Relaxed structures from a DFT study of Ge on Zr's site next to Mg on Zr's site in ZrO2 (P21/c)

They can include metastable forms, forms that only their symmetry keeps from distorting, and reference structures, such as a clean host or a free molecule. Many lattices were held, and may come from another functional. Learned potentials proposed many of the starting structures, and made any amorphous part.

A supercell with the defect (1 Ge, 1 Mg, 96 O and 46 Zr atoms, charge -1, net moment 1 μB), relaxed in HSE06:
144
Lattice="-4.2917 -10.4497 -5.2508 4.2917 -10.4497 5.2508 -11.1685 5.2249 5.2802" pbc="T T T"
Zr -3.388 -10.25 -3.735
O -4.944 -9.107 -2.797
O -4.502 -6.573 -2.486
O -4.522 -11.784 -2.43
O -2.621 -4.302 -1.875
O -2.599 -14.773 -1.836
O -2.625 -9.56 -1.84
O -7.763 -9.53 -1.833
Zr -6.07 -10.668 -1.5
Zr -6.034 -5.406 -1.496
Zr -3.801 -13.288 -1.076
Zr -3.811 -8.058 -1.105
Zr -8.947 -8.05 -1.084
O -2.107 -17.383 -0.782
O -2.097 -12.168 -0.77
O -7.269 -12.14 -0.755
O -12.423 -6.922 -0.763
O -7.25 -6.924 -0.759
O -2.104 -6.945 -0.786
O -5.384 -14.407 -0.113
O -0.2 -14.415 -0.139
O -10.517 -9.17 -0.116
O -5.367 -9.171 -0.127
O -0.243 -9.196 -0.123
O -10.553 -3.957 -0.102
O -5.441 -3.969 -0.084
O -0.222 -3.995 -0.121
O -10.081 -6.491 0.144
O -4.902 -6.49 0.141
O -4.934 -11.719 0.166
O -3.022 -3.462 0.72
O -3.055 -13.967 0.804
O -8.185 -8.74 0.807
O -3.035 -8.742 0.795
O -13.399 -3.501 0.819
O -8.219 -3.502 0.811
Zr -1.373 -18.04 1.121
Zr -1.316 -12.859 1.142
Zr -6.492 -12.836 1.124
Zr -11.645 -7.624 1.111
Zr -6.474 -7.594 1.117
Zr -1.332 -7.611 1.109
Zr -11.657 -2.375 1.132
Zr -6.465 -2.396 1.09
Zr -1.362 -2.412 1.161
Zr -4.25 -15.451 1.541
Zr 0.88 -10.257 1.527
Zr -9.392 -10.226 1.537
Zr -4.225 -10.227 1.548
Zr -9.402 -4.992 1.548
Zr 0.913 -5.005 1.513
Zr -4.21 -4.93 1.48
Zr -4.253 0.21 1.522
Zr 0.901 -15.416 1.564
O -2.519 -6.103 1.827
O -7.694 -0.892 1.849
O -2.563 -16.606 1.856
O -7.696 -11.355 1.866
O -2.535 -11.366 1.855
O -12.842 -6.134 1.87
O -7.697 -6.125 1.863
O -2.557 -0.916 1.867
O -0.743 -14.398 2.451
O -5.819 -14.334 2.515
O -10.954 -9.117 2.514
O -5.8 -9.11 2.513
O -0.601 -9.111 2.517
O -10.975 -3.873 2.527
O -5.794 -3.873 2.522
O -0.633 -3.883 2.517
O -5.807 1.343 2.504
O -0.19 -11.8 2.744
O -5.371 -17.017 2.765
O -10.508 -11.815 2.765
O -5.365 -11.794 2.782
O -10.514 -6.57 2.775
O -5.364 -6.565 2.776
O -0.205 -6.571 2.766
O -10.533 -1.317 2.774
O -5.361 -1.336 2.767
O -3.502 -14.788 3.433
O -8.62 -14.738 3.399
O -8.624 -9.544 3.434
O -3.455 -9.544 3.423
O 1.766 -9.549 3.405
O -8.633 -4.312 3.429
O -3.447 -4.28 3.387
O -8.632 0.923 3.426
Zr -6.928 -15.9 3.745
Zr -1.729 -10.717 3.742
Zr -6.919 -5.439 3.738
Zr -1.768 -5.448 3.73
Zr -12.15 -0.18 3.749
Zr -6.933 -0.207 3.728
Zr -12.061 -10.679 3.754
Zr -6.922 -10.674 3.756
Zr -12.085 -5.459 3.759
Mg 0.36 -13.353 4.146
Zr -9.834 -13.302 4.176
Zr -4.68 -13.289 4.174
Zr -9.819 -8.056 4.173
Zr -4.671 -8.071 4.159
Zr 0.501 -8.071 4.156
Zr -9.857 -2.824 4.173
Zr -4.677 -2.828 4.159
Zr -9.875 2.419 4.179
O -8.127 -12.164 4.491
O -2.979 -12.167 4.47
O 2.824 -11.847 4.508
O -8.125 -6.907 4.508
O -2.976 -6.917 4.473
O -8.14 -1.698 4.476
O -11.342 -14.637 4.991
O -6.24 -9.178 5.147
O -1.081 -9.163 5.122
O -6.235 -3.954 5.141
O -10.963 -11.769 5.406
O -5.801 -11.719 5.405
O -0.661 -11.683 5.397
O -10.927 -6.505 5.404
O -5.788 -6.503 5.429
O -0.628 -6.499 5.384
O -10.941 -1.296 5.424
O -5.802 -1.261 5.386
O -10.794 3.737 5.62
O 1.251 -8.751 6.029
O -3.9 -8.737 6.045
O -9.079 -3.513 6.047
O -3.906 -3.516 6.039
O -9.026 1.668 6.041
O -9.055 -8.699 6.066
Zr -7.386 -2.377 6.341
Zr -7.366 -7.583 6.404
Zr -2.192 -7.623 6.355
Zr -5.104 -10.22 6.806
Zr -5.096 -5.011 6.791
O -8.565 -11.345 7.099
O -3.411 -6.137 7.106
O -8.555 -0.91 7.122
O -8.499 -6.038 7.167
O -6.655 -9.035 7.774
O -6.754 -3.894 7.756
O -6.253 -6.413 8.119
Ge -7.768 -5.207 8.747
